Q: What does Stillinger-Weber (force field) give for HgZn4S5 [I-4m2]?
A: The lowest zone-centre optic mode frequency (negative when imaginary) is 45.41 cm-1.

Task: estimate the DFT (PBEsol) result for TiSiC$_{2}$ [P3m1] ((0001)-plane biaxial strain: -0.75%) (remark: doubtful).
Answer: ε$_{s}$ 23.3